Computed values

A Mo atom (bonded to 1 N at 1.90 Å and 10 Mo at 2.59 to 3.36 Å; bonded to the added N; in the electrode's outer plane) at N on O's site (1.7 Å into the monoclinic HfO2(010) from the electrode's outer plane) in a stack of monoclinic HfO2(010) between Mo(110) electrodes with 5.6 more O per nm² was studied in r2SCAN ΔSCF (remark: atoms' shifts narrowly missed their lab check; one small model of the interface), where its Mo 3d chemical shift relative to the same atom in the absence of the defect equals 0.10 eV.

Within r2SCAN ΔSCF, a Mo atom (bonded to 2 O at 2.15 to 2.25 Å and 7 Mo at 2.54 to 3.12 Å; 3.0 Å from the defect's centre; in the electrode's outer plane) at La on Mo's site (0.6 Å outside the electrode's outer plane) in a stack of Mo(110)/a-Al2O3/Mo(110) MIM structure with 6.2 added oxygen atoms per nm² (remark: atoms' shifts narrowly missed their lab check; one small model of the interface; the stack has a lower, rebuilt form) is found to have a Mo 3d chemical shift relative to the same atom in the absence of the defect of -0.33 eV.